First-principles data

Compound & Symmetry & System & Method & Remark & Result \\
\hline
Hf4Zr3C3N4 & Cm & B substituting for C (site 2 of 3), 1 in 9 & r2SCAN meta-GGA & - & a 5.650 Å; lattice parameter b 3.263 Å; c lattice constant 18.74 Å; average distance from the dopant site to its 6 nearest neighbors 2.317 Å; change in cell volume per atom 0.580 % \\
o-SiP$_{2}$ & Pnma & free-standing 2D crystal, 1L & MACE-MPA-0+D3(BJ) (machine-learned potential) & - & cleaving energy 0.58 J/m^2 \\
Ga6Te5Se & - & Hg substituting for Ga (site 2 of 6) in a sheet, 1 in 18 & DFT (PBEsol) & - & substitution energy 1.19 eV \\
ScGe$_{2}$TaO$_{8}$ & I$\bar{4}$m2 & S replacing O (site 1 of 2), on 1 of 32 sublattice sites & r2SCAN meta-GGA & - & computed largest spacing between adjacent energy levels near the Fermi level 3.433 eV; computed E$_{LUMO}$ − E$_{HOMO}$ 3.433 eV \\
Co$_{2}$PtNi & P4/mmm & neutral Co monovacancy, 32-site supercell, all Δμ = 0 relative to the elemental phases & GAM & doubtful: it includes the strain energy of another functional's geometry & defect formation energy 1.90 eV \\
NaBiF6 & R-3 & neutral F interstitial, 32-atom cell & DFT (PBEsol) & doubtful: it relaxed to a cell whose proportions differ from the given one's by over 8% & net spin magnetic moment per cell 1 μ_B; maximum local spin moment 0.468 μ_B \\
naquite (FeSi) & - & Ni replacing Si, on 1 of 16 sublattice sites & r2SCAN meta-GGA & - & a 4.453 Å; average distance from the dopant site to its 13 nearest neighbors 2.545 Å \\
Al5Ga3N4P4 & P1 & - & PBEsol+D3(BJ) & doubtful: it includes the strain energy of another functional's geometry & formation energy referenced to the Cm phases of Ga$_{2}$NP and Al$_{2}$NP 36.33 meV/atom \\